Crystal  Case  Theory  Remark  Result
monoclinic (P21/c) HfO2 with Si on 6.25% of the cation sites  clamped to the polar phase's (111) plane at +3% biaxial strain, in its own lowest orientation, one quasi-random Hf30Si2O64 cell  r2SCAN  not checked against measurements  one third of the trace of the static dielectric tensor at fixed strain 19.5; clamped out-of-plane static dielectric constant, long axis tilted ~55° and 2-fold axis ~55° from the film normal, the normal lying within the obtuse angle 18.8; ε∞ (mean) 4.56; lowest principal static dielectric constant at constant strain 16.1; middle eigenvalue of the static dielectric tensor at fixed strain 20.8; highest principal static relative permittivity at constant strain 21.6
tetragonal (P42/nmc) ZrO2 with Al on 3.12% of the cation sites and F on 1.56% of the anion sites  stress-free, one quasi-random Zr31AlO63F cell  PBEsol  the same calculation in r2SCAN+rVV10 missed its lab check  one third of the trace of the static dielectric tensor at fixed strain 48.1; lowest principal static dielectric constant at constant strain 20.2; middle eigenvalue of the static dielectric tensor at fixed strain 61.1; highest principal static relative permittivity at constant strain 63.0